Calculated properties

compound  symmetry  theory  remark  result  experimental value
trigonal molybdenum difluoride dioxide  P-3  DFT-r2SCAN  -  mass per unit volume 3.48 g/cc; E_coh 5.02 eV atom⁻¹  MoO2F2 (phase not stated): density 3.494 g/cm³ (298 K)
rhombohedral AgIrS2  R-3m  r²SCAN, on the structure from HSE06, of the electrons alone, at long wavelengths  -  index of refraction computed with r²SCAN 3.257; optical birefringence from the r2SCAN functional 0.110  -
trigonal Cu2AuVSe4  P3_1  DFT-r2SCAN  -  formation enthalpy -0.5 eV atom⁻¹  -
monoclinic CdAs4  P2_1/c  r²SCAN+rVV10  -  mass per unit volume 5.68 g/cc; E_coh 2.79 eV atom⁻¹; electronic DOS g(EF) 0.013 per eV per atom  -
orthorhombic PtSnS3  Pnma  r²SCAN+rVV10  -  magnetic moment 0.0 μ_B/atom  -
orthorhombic InGeSiP  Pmc2_1  a fit to the RPA's screening (on r²SCAN's bands)  -  range-separation parameter μ 1.20 Å⁻¹  -
orthorhombic HoBeB4  Cmmm  DFT-r2SCAN  4f moments left out  magnetic moment 0.0 μ_B/atom  -
MgAgAs-type LuPtSb  -  DFT-r2SCAN  -  mean atomic volume 23 Å³ per atom  -